DFT results

Formula & Symmetry & Method & Result \\
\hline
TaPt₂Se₃ & P2₁/m & r²SCAN+rVV10 & resistivity times mean free path along worst axis 142 ×10⁻¹⁶ Ω m² \\
Ce3Ir2Cu2Si4 & Immm & r2SCAN & resistivity times mean free path along worst axis 60.7 ×10⁻¹⁶ Ω m² \\
ScAgGe₂ & P4/mmm & r2SCAN & resistivity times mean free path along worst axis 11.6 ×10⁻¹⁶ Ω m² \\
La₃Rh₇B₂ & I4/mmm & r2SCAN & resistivity times mean free path along worst axis 91.8 ×10⁻¹⁶ Ω m²; spin polarisation of current -8 % \\
LaNiP & P6₃/mmc & r2SCAN & resistivity times mean free path along worst axis 41.8 ×10⁻¹⁶ Ω m² \\
Ti₂PdPtZn₄ & P4̄m2 & r2SCAN & resistivity times mean free path along worst axis 28.2 ×10⁻¹⁶ Ω m² \\
SrCa₂Ga₆ & P6/mmm & r2SCAN & resistivity times mean free path along worst axis 26.9 ×10⁻¹⁶ Ω m² \\
La₆As₅ & C2/m & r²SCAN+rVV10 & resistivity times mean free path along worst axis 38.3 ×10⁻¹⁶ Ω m²; spin polarisation of current 7 % \\
Au₃Sb₂ & R3̄m & r2SCAN & resistivity times mean free path along worst axis 11.1 ×10⁻¹⁶ Ω m² \\
Li₈Nd₇Ge₁₀ & Cmmm & r2SCAN & resistivity times mean free path along worst axis 153 ×10⁻¹⁶ Ω m² \\
Cu5Au2Zn5 & C2/m & r2SCAN & resistivity times mean free path along worst axis 9.70 ×10⁻¹⁶ Ω m² \\
In₄BiTe₂ & I4₁/amd & r²SCAN+rVV10 & resistivity times mean free path along worst axis 27.0 ×10⁻¹⁶ Ω m² \\